O4 Ti1 W1 [Cmmm], -2% biaxial strain in the (010) plane by PET-OMat-S (machine-learned potential) (remark: doubtful: it relaxed to a cell whose proportions differ from the given one's by over 8%) => total energy per atom referenced to zero strain 14.14 meV/atom, average in-plane stress (σ_xx + σ_yy)/2 (tensile > 0) -10.48 GPa
Hf2ZrTiN4 [P2/m] by DFT-PBEsol => average volume per atom 11.0 A^3/atom
Co1 Cu1 Ga1 Ni1 [F-43m] by RPBE => net magnetic moment μ 0.36 Bohr magnetons per atom
CuPt-ordered InGaSb2 [R3m], -1.5% biaxial strain in the (0001) plane by DFT-PBEsol => total energy per atom referenced to zero strain 4.566 meV/atom, average in-plane stress (σ_xx + σ_yy)/2 (tensile > 0) -1.541 GPa
C1 Hf1 Se1 Zr1 [R3m], -1.2% biaxial strain in the (0001) plane by WC (remark: doubtful) => Fermi velocity averaged over the Fermi surface 5.429 10⁵ m/s
Mg3HgSe4 [Pm] by DFT-PBEsol => directionally averaged hole effective mass (harmonic mean) 0.351 m_0
Ge3 Ni5 [C2/c], at 5 GPa by DFT-PBEsol => cell length a 10.60 Å, length of lattice vector b 6.602 Å, cell parameter along the c axis 6.225 Å, ρ_calc 9.081 g cm⁻³, ⟨d_NN⟩ 2.344 Å, shortest bond length from Ge to its first coordination sphere 2.316 Å
Au1 Sc1 Se2 [P3m1], on the lattice of AuGaSe2 by PW91 (remark: doubtful: the gap is so narrow that the bands may be crossed or inverted) => calculated energy band gap 0.08 eV
WC-type CrC, -3% biaxial strain in the (0001) plane, other dimensions held by DFT-PBEsol (remark: without LO-TO splitting) => highest Γ-point phonon frequency 676 cm^-1
As1 Sc1 Se2 Te1, ultrathin sheet by SevenNet-0 (machine-learned potential) => lowest zone-center optical phonon frequency (negative if imaginary) 30.35 cm^-1
Sr6CN2Se [P4/mmm] by DFT-r2SCAN => ΔH_f -0.52 eV per atom
Mo2Ru2CN3 [P3m1], at 8 GPa by DFT-PBE => average DOS within approximately ±0.2 eV of the Fermi level 0.833 states/eV per atom
Ba1 O6 Pb1 Sn1 Zr1 [Pmm2] by DFT-PBE => ΔH_f -2.45 eV per atom
AlIn3O6 [R3] by HSE03 => calculated E_g^dir 2.991 eV
Bi2 Sb4 Te9, ultrathin sheet, -1% biaxial strain in its plane by DFT-PBE => ⟨d_NN⟩ 3.045 Å, vertical distance between the top and bottom atoms 7.609 Å, shortest bond length from Bi to its first coordination sphere 3.077 Å, longest Bi bond length in the first coordination shell 3.253 Å
D022 VAl3 [I4/mmm] by DFT-PBE => Fermi velocity averaged over the Fermi surface 2.142 10⁵ m/s
10H-ZnS, started as P63mc by revTPSS (remark: doubtful: it includes the strain energy of another functional's geometry) => ΔH_f -0.73 eV per atom; vs experiment: ZnS (phase not stated): formation enthalpy = -206 kJ/mol (298 K)
2H delafossite CuGaO2, -0.5% biaxial strain in the (11-20) plane by DFT (LDA) => total energy per atom referenced to zero strain 0.849 meV/atom, average in-plane stress (σ_xx + σ_yy)/2 (tensile > 0) -2.242 GPa
Ag1 Co2 Cu3 Sb2 [R3m] by DFT-PBEsol => average DOS within approximately ±0.2 eV of the Fermi level 0.738 states/eV per atom, spin polarization around the Fermi energy -9.11 %, maximum local spin moment 0.203 μ_B
2H-SiC, +1% uniaxial strain along [0001] by GFN1-xTB (tight binding) => total energy per atom referenced to zero strain 1.523 meV/atom, stress along the uniaxial loading direction (positive for tension) 4.350 GPa
RuPdNi2Ge4 [Pm], +0.5% biaxial strain in the (001) plane by DFT-r2SCAN => average DOS within approximately ±0.2 eV of the Fermi level 0.340 states/eV per atom, total energy per atom referenced to zero strain 0.498 meV/atom, average in-plane stress (σ_xx + σ_yy)/2 (tensile > 0) 1.148 GPa
Rb2PtCl4 [P4/mmm] by DFT-PBEsol => ρ_calc 3.826 g cm⁻³, ⟨d_NN⟩ 2.593 Å, cell length a 7.100 Å, cell parameter along the c axis 4.371 Å, Rb-site bond length averaged over the 8 nearest neighbours 3.335 Å
Ag9 Bi1 Ga1 In1 [P3m1] by AM05 => ΔH_f 0.02 eV per atom
Au3 Cd1 [Fm-3m] by DFT-r2SCAN => calculated energy band gap 0.00 eV